Calculated properties

Formula, Method, Remark, Result
amorphous In15Sb5Se80, r2SCAN+rVV10, a learned potential made the glass, harmonic heat capacity at 100 K 0.215 J g⁻¹ K⁻¹; harmonic heat capacity at 150 K 0.249 J g⁻¹ K⁻¹; harmonic heat capacity at 200 K 0.264 J g⁻¹ K⁻¹; harmonic heat capacity at 250 K 0.272 J g⁻¹ K⁻¹; harmonic heat capacity at 300 K 0.277 J g⁻¹ K⁻¹; harmonic heat capacity at 400 K 0.282 J g⁻¹ K⁻¹
amorphous 55.8SnO2-23.2ZnO-15.8SiO2-5.3In2O3 (mol%), r2SCAN+rVV10, a learned potential made the glass, harmonic heat capacity at 500 K 0.496 J g⁻¹ K⁻¹; harmonic heat capacity at 600 K 0.514 J g⁻¹ K⁻¹